* CuCrCl₄ [P1]: r²SCAN magnetic moment 0.50 μB/atom
* In₂ZrI₆ [P4/mnc]: r2SCAN+rVV10 magnetic moment 0.00 μB/atom